{"formula": "Co8Li3Si8Ti3V5", "sg": "Pmm2", "xc": "DFT-r2SCAN", "mass per unit volume [g/cm3]": 5.54, "E_compound − E_competing phases [meV/atom]": 30, "atomisation energy per atom [eV/atom]": 4.89}
{"formula": "GaO2Sr5", "sg": "Cmmm", "xc": "DFT-r2SCAN", "mass per unit volume [g/cm3]": 4.21, "E_compound − E_competing phases [meV/atom]": 79, "atomisation energy per atom [eV/atom]": 3.72, "electronic DOS g(E_F) [per eV per atom]": 0.05}